Simulation summary

PBEsol ΔSCF on r2SCAN+rVV10 geometries predicts that a surface Mg atom (bonded to 5 O, and to N of the adsorbate; 0.1 Å above the adsorbate-free surface's top heavy atom; one of 2 alike) beside intact adsorbed SiMe2(NMe2)2 on bare MgO(100) (coverage 0.71 per nm²) (remark: its lab check passed, but had no case like this) has a ΔEB(Mg 2p3/2) relative to the substrate line of 0.48 eV.